{"formula": "Na3PbTi2(CN2)6", "sg": "P-31m", "xc": "r2SCAN", "mean atomic volume [Å³ per atom]": 12.7}
{"formula": "tetragonal Y2Mo2O7", "sg": "#88", "case": "u: 3.1, j: 0.32, bands: r2scan, kelvin: 600", "xc": "r2SCAN+DMFT on the frontier bands at 600 K with U = 3.1 eV and J = 0.32 eV, paramagnetic", "paramagnetic-state persistent on-site moment (one Cartesian component) from dynamical mean-field theory on the frontier bands [μB]": 2}
{"formula": "tetragonal NaPr2Cl6", "sg": "#84", "xc": "r2SCAN+U", "formation energy per atom [eV atom⁻¹]": -2.27}
{"formula": "K3LiGe4", "sg": "Pnma", "xc": "HSE06", "calculated Eg (direct) [eV]": 1.62, "calculated E_gap with SO coupling [eV]": 1.59, "ρ [g/cm³]": 2.74, "energy above the lowest-energy combination of other phases [meV/atom]": 12}